First-principles data

| Compound | Space group | Case | Method | Remark | Result |
|---|---|---|---|---|---|
| zinc(II) oxide | - | arsenic replacing zinc, charge +1, atom: Zn with 4 O at 1.94 to 2.12 Å, 3.2 Å from the defect | r2SCAN ΔSCF | such values missed their lab check, which had only other elements | core-level Zn 2p binding-energy shift (relative to the perfect crystal) 0.84 eV; initial-state part of the Zn 2p shift (relative to the perfect crystal) 0.86 eV; final-state (screening) part of the Zn 2p shift (relative to the perfect crystal) -0.02 eV |
| non-polar Pbcn phase of HfO2 with 3.12% of the cations replaced by Lu and 3.12% by Ta | - | stress-free, Hf30LuTaO64 SQS supercell, one configuration | PBEsol | not checked against measurements | shortest edge of the pseudocubic cell 4.906 Å; middle edge of the pseudocubic cell 5.203 Å; longest edge of the pseudocubic cell 5.719 Å |
| amorphous phase of In-Ga-Zn-O with 1:3:6 cation stoichiometry | - | O atom (bonded to 4 Zn at 1.91 to 2.08 Å), undefected host, quenched structure no. 1 | LAK on r2SCAN geometries | such values missed their lab check; a learned potential made the glass | quadrupole coupling C_Q of ¹⁷O 3.00 MHz |
| ferroelectric orthorhombic hafnium dioxide | - | nitrogen replacing oxygen complexed with a vacant oxygen site, lowest-energy state along the hop path | HSE06 | a rival form or path lies close; not checked against measurements | lowest principal value of the elastic dipole (positive if it expands the crystal) (charge -1, Fermi level at the valence band top) -1.2 eV; middle principal value of the elastic dipole (positive if it expands the crystal) (charge -1, Fermi level at the valence band top) -0.3 eV; highest principal value of the elastic dipole (positive if it expands the crystal) (charge -1, Fermi level at the valence band top) 4.1 eV |
| pristine TiN(100) | - | reaction [C2H5O]* + MoF6 → F* + [C2H5O]MoF5 at a full inhibitor layer of ethanol (bound by EtOH → C2H5O* + ½ H2; 6.7 per nm²), supercell area 1.78 nm², p_gas = 10 Pa | transition-state theory on r2SCAN+rVV10 | not checked against measurements; each molecule is taken to wait as the bound ion; from a constrained structure, not a true saddle; with estimated vibrations | log10 of the reaction probability per collision (400 °C) -0.7 |
| a-SiO2 with F at an areal density of 4.1 × 10¹⁴ cm⁻² | - | etch step (*O)2SiF2 + HF(g) + NH3(g) → (*O)SiF3 + *OH + NH3(g) (HF breaking the Si-O back bond, with NH3 as the proton's relay), at the Si atom initially bonded to two F (1.56, 1.58 Å) and two O (1.60, 1.61 Å), 1.61 Å bond cleaved, 1.45 nm² surface cell | r2SCAN+rVV10 | a lower adsorbed state, with the proton already passed, may exist; one patch of a glass that a learned potential made; one site of one small amorphous model; the surface is metastable, as it has a lower form | zero-point correction to the co-adsorption energy of both molecules before reaction 0.16 eV |
| amorphous Ga-Zn oxide (Ga:Zn = 1:2) | - | Ga atom (bonded to 4 O; 3.51 Å from the defect) at interstitial H (charge -1; as H on metal; nearest metals Zn at 1.7 Å, Zn at 1.7 Å, Zn at 2.6 Å, Ga at 2.6 Å and Zn at 3.4 Å) | HSE06 on r2SCAN geometries | such values missed their lab check; a learned potential made the glass; usually not the lowest form at this charge | quadrupole coupling C_Q of ⁷¹Ga -13.2 MHz |
| amorphous-phase W65C35 | - | static configuration from a melt quench | LDA + Kubo-Greenwood on PBEsol geometries | the same calculation in r2SCAN missed its lab check on glasses; some light atoms bonded to each other; a learned potential made the glass | residual resistivity 148 μΩ cm |
| low-density amorphous InGaZnO4 (4.75 g/cm³) | - | In atom (neighbours O at 2.10, 2.17, 2.19 and 2.20 Å; H at 1.75 Å; nearest metal Ga at 2.95 Å; 1.75 Å from the defect) at interstitial H (charge -1; as H on metal; nearest metals In at 1.7 Å, Ga at 2.8 Å, Ga at 3.5 Å and Zn at 3.7 Å) | r2SCAN | not checked against measurements; a learned potential made the glass; usually not the lowest form at this charge; without the cell's charged background, about 0.2 eV higher per unit of positive charge; with the core hole its sign may differ | initial-state In 1s binding-energy shift (relative to its element's mean in the defect-free film) -0.53 eV; initial-state In 1s binding-energy shift (relative to the same atom without the defect) -0.92 eV |
| O vacancy near the interface of monoclinic HfO2 with its (001) face on amorphous SiO2 | - | 6.2 Å into the amorphous SiO2 from interface 2, at a site bonded to 2 Si, Fermi level at the VBM of monoclinic HfO2, against O2 molecules | HSE06 | one site in one model; includes a wider rearrangement of the stack; not converged with the cell's size; not checked against measurements | formation energy (charge +2) 0.12 eV |
| silicon | - | substitutional nitrogen complexed with substitutional zinc, lowest-energy configuration for each charge state | HSE06 | - | lowest principal value of the elastic dipole (positive if it expands the crystal) (charge 0) -19.7 eV; middle principal value of the elastic dipole (positive if it expands the crystal) (charge 0) -12.8 eV; highest principal value of the elastic dipole (positive if it expands the crystal) (charge 0) -8.1 eV |
| β-gallia | C2/m | cobalt replacing gallium, charge -1, spin 3/2, on the Ga site with 6 O at a mean 2.00 Å, about Cs symmetry, nucleus: Co with 6 O at 2.00 to 2.18 Å, part of the defect and with the most spin | PBEsol on HSE06 geometries | - | net spin on the atom (in its Voronoi cell) 2.618 electrons |
| surface reaction Si(CH3)3_ads → Si(CH3)2_ads + CH3_ads over Mo(110) | - | - | rev-vdW-DF2 | not checked against measurements | reaction energy (each species adsorbed separately) -0.39 eV |
| (31-40) 180° domain wall in wurtzite AlN | - | kinked IDB*, kink spacing 3½ cells, migrating by kink motion, +5% biaxial strain perpendicular to the polar axis | r2SCAN+rVV10 | this method missed its lab check | expansion across the wall 4 pm |
| a single Ni adatom on one layer of pseudomorphic Ni on Ru(0001) | - | - | RPBE | not checked against measurements; it's partly embedded in the top layer; the added element's arrangement is assumed | hopping diffusion barrier in the easiest direction 0.106 eV; barrier for exchange with a surface atom 0.399 eV |
| acetylacetone (enol) adsorbed on bare α-Al2O3(0001) | - | not dissociated, surface concentration 0.73E14 cm-2 | r2SCAN+rVV10 | at best metastable, as a reacted form is lower in r2SCAN+rVV10 | adsorption energy (negative if bound) -2.11 eV |
| dipolar dissociation (DD) channel e⁻ + IrH2 → H⁻ + [IrH]⁺ + e⁻ (gas phase) | - | - | r2SCAN-D4//ωB97X-D3(BJ) | not checked against measurements | thermochemical threshold energy at 0 K 11.27 eV |
| amorphous phase of In-Ga-Zn-O with 1:3:2 cation stoichiometry | - | O atom (bonded to 1 In, 1 Ga and 1 Zn; to 1 In, 1 Ga and 2 Zn without the defect; 1.61 Å from the defect) at interstitial H (charge +1; as a hydroxyl; nearest metals Zn at 2.2 Å, Zn at 2.4 Å, Ga at 2.4 Å, Zn at 2.5 Å and Zn at 2.5 Å) | r2SCAN | such values missed their lab check; a learned potential made the glass; the sign means little, as η is near 1 | quadrupole coupling C_Q of ¹⁷O 3.95 MHz; field-gradient asymmetry η 0.92 |
| isolated system of one neutral palladium atom and one neutral tungsten atom | - | lowest electronic state found, unrestricted calculation | scalar-relativistic r2SCAN | - | expectation value of S² (0.9 Å apart) 6.10; expectation value of S² (1 Å apart) 6.10; expectation value of S² (1.1 Å apart) 6.11; expectation value of S² (1.2 Å apart) 6.01; expectation value of S² (1.3 Å apart) 6.01; expectation value of S² (1.4 Å apart) 2.01 |
| cubic IrAl | Pm-3m | oxygen interstitial, energetically preferred site, O with 2 Al and 2 Ir neighbors, referenced to O2 gas | PBEsol on rescaled r2SCAN geometries | not checked against measurements; the real crystal is probably full of vacancies, unlike this ideal one | solution energy (without zero-point energy) 0.84 eV; solution energy (with zero-point energy from r2SCAN) 0.90 eV |
| HfZrO4 | P-1 | interstitial Ta, an ordered alloy | r2SCAN | this charge state isn't settled | Bader charge of the Ta atom (defect charge +3) 2.30 e |
| Ni(CH3CH(CH3)NC(CH2)NCH(CH3)CH3) adsorbed on Ni/Si-terminated NiSi(111) | - | - | rev-vdW-DF2 | this method missed its lab check | formation energy (against Ni(s), CH4(g), NH3(g) and H2(g)) 4.88 eV |
| Ag in place of one Si atom 0.4 Å below the Si-terminated TaSi2(10-12) surface | - | - | rev-vdW-DF2 | - | height of Ag above the clean surface's top atoms 0.07 Å; displacement of Ag from the lattice site 0.46 Å; distance from Ag to the nearest Si 2.84 Å; distance from Ag to the nearest Ta 2.86 Å; Bader charge of Ag -0.30 e; largest displacement of a host atom 0.08 Å |
| lone rhodium adatom at an A step on Rh(111) whose edge has tin in every second site | - | - | transition-state theory on r2SCAN+rVV10 with PBEsol's prefactor | this method missed its lab check on barriers; the slab's magnetism may be an artefact; the added element's arrangement is assumed; the prefactor is assumed, and may be tenfold off | rate per path of descending the step by exchange (25 °C) 8.8e+09 s⁻¹; rate per path of descending the step by exchange (100 °C) 2.6e+10 s⁻¹; rate per path of descending the step by exchange (250 °C) 8.7e+10 s⁻¹ |